We ran DFT (PBEsol) on monoclinic Rb2CN2 [C2/m, No. 12] and found that its bulk modulus B is 29 GPa. When rhombohedral BaPdAgGa [R3m, No. 160] is calculated with HSE12s, the bulk modulus B is 48 GPa. When orthorhombic ordered Cd0.25Hg0.25Zn0.5Te [Amm2, No. 38] is calculated with Stillinger-Weber (force field), the bulk modulus B is 47 GPa. When Ga4BAs3Sb2 [R3m] is calculated with PET-OMat-S (machine-learned potential), the bulk modulus B is 56 GPa. We ran DFT (PBEsol) on Li2MgCdAs2 [P-4m2] and found that its bulk modulus B is 51 GPa. When cubic KNa2Sb [Fm-3m, No. 225] is calculated with DFT (PBEsol), the bulk modulus B is 21 GPa. When monoclinic MnCr3Al2B4 [Cm, No. 8] is calculated with DFT (r2SCAN), the bulk modulus B is 248 GPa. We ran DFT (PBEsol) on GeSi4C [Cm] and found that its bulk modulus B is 112 GPa. When tetragonal Sc2AuIn [P4/mmm, No. 123] is calculated with PET-OMat-S (machine-learned potential), the bulk modulus B is 79 GPa. When CoRu3Pd4Si4 [I-42m] is calculated with PET-OMat-S (machine-learned potential), the bulk modulus B is 175 GPa. We ran PET-MAD-S 1.6 (machine-learned potential) on tetragonal ordered IrIn0.2Al0.8 [P4/mmm, No. 123] and found that its bulk modulus B is 197 GPa. When LaCd2 [Fd-3m] is calculated with PET-OMat-S (machine-learned potential), the bulk modulus B is 50 GPa. When tetragonal Ag5AuCu2 [I4/mmm, No. 139] is calculated with MACE-MPA-0 (machine-learned potential), the bulk modulus B is 96 GPa. When monoclinic MgCd2SeSTe [Cm, No. 8] is calculated with vdW-DF2, the bulk modulus B is 38 GPa. We ran DFT (PBEsol) on orthorhombic Nb2Pt3 [Immm, No. 71] and found that its bulk modulus B is 260 GPa. We ran PET-OMat-S (machine-learned potential) on tetragonal Ag2CuIn [P4/mmm, No. 123] and found that its bulk modulus B is 89 GPa.